| Compound | Space group | Theory | Magnetic moment [μB per atom] |
|---|---|---|---|
| Pr2NBi | P4/nmm | PBEsol | 1.0 |